First-principles data

crystal & symmetry & method & ΔE$_f$ [eV per atom] \\
\hline
As2 Ga2 Sr1 & P2$_1$/c & PET-OMat-S (machine-learned potential) & -0.60 \\